With r2SCAN meta-GGA, we obtain for an O atom (bonded to 1 In and 2 Ga; 3.04 Å from the defect) at interstitial H (charge -1; as H on metal; nearest metals Ga at 1.9 Å, In at 1.9 Å, Ga at 3.2 Å, Ga at 3.2 Å and Ga at 3.4 Å) in InGaZnO<sub>4</sub> with an amorphous structure (remark: such values missed their lab check; a learned potential made the glass; usually not the lowest form at this charge; includes a lasting rearrangement of the glass; the sign means little, as η is near 1) a NQCC C_Q for ¹⁷O of -3.41 MHz and an asymmetry parameter of the nuclear quadrupole interaction of 0.98.